DFT results

SevenNet-0 (machine-learned potential) run on tetragonal CuLaOS (space group P4/nmm), selenium atom occupying a sulfur lattice site, on 1 of 8 sublattice sites finished: ΔE_sub = 0.11 eV